compound	case	method	remark	mean length of the stretching bonds [Å]
α-cristobalite SiO2(101) with 4.9 single silanols per nm²	band of the B-O stretch of OH bonded to B and Hf (mixed with the Si-O stretch of O bonded to B and Si; one mode per cell) at the reacting site after the step B-O-H* + HfCl4 → B-O-HfCl3* + HCl (earlier: BCl3 binds at O-H and loses Cl as HCl, then H2O replaces the grafted group's Cl with OH, releasing HCl (twice)), 1.6 nm² cell	rev-vdW-DF2	the product may have lower forms	1.419